Calculated properties

| Formula | Case | Functional | Remark | Density of atomic contacts across the interface between film-side O and electrode-side Mo [per nm²] | Length of the shortest contact between oxygen in the film and molybdenum in the electrode [angstrom] | Interatomic distance averaged over O(film)···Mo(electrode) contacts [angstrom] | Density of atomic contacts across the interface between film-side Hf and electrode-side Mo [per nm²] | Length of the shortest contact between hafnium in the film and molybdenum in the electrode [angstrom] | Interatomic distance averaged over Hf(film)···Mo(electrode) contacts [angstrom] |
|---|---|---|---|---|---|---|---|---|---|
| a shorted capacitor of polar (Pca21) Hf0.5Zr0.5O2 (001) between Mo(110) electrodes | 8 cation planes thick, ordered alloy, bcc Mo strained to fit the film, abrupt single-domain model, polarization counted from cubic fluorite, with 1/2 N added for each outermost cation at its top interface, polarized toward the top interface, at the interface that the polarization points away from | r2SCAN+rVV10 | not checked against measurements | 18.9 | 2.07 | 2.19 | 12.6 | 2.94 | 3.42 |